Computed values

According to r²SCAN, SrFe2As2 (space group I4/mmm) has a largest atomic moment of 2.86 μB, a magnetisation of 0.00 T, a size of the spin polarisation at Fermi level of 0.00 % and a lead of parallel spins over the best other order of -225.8 meV per magnetic atom. As measured, it has an ordered moment of 0.94 μB (for Fe).